Computed values

Formula & Space group & Method & Remark & Highest-frequency Γ mode without LO–TO splitting [cm^-1] \\
\hline
rhombohedral Cd$_{2}$Fe$_{3}$Si & R$\bar{3}$m & PBEsol & without LO-TO splitting & 416 \\
MgCd2HgSe4 & I-42m & r2SCAN & without LO-TO splitting & 282 \\
monoclinic Al$_{4}$N$_{2}$PSb & Pm & HSE06 & without LO-TO splitting & 664 \\
MAX-phase V₂GaC & - & SevenNet-0 (machine-learned potential) & without LO-TO splitting & 513 \\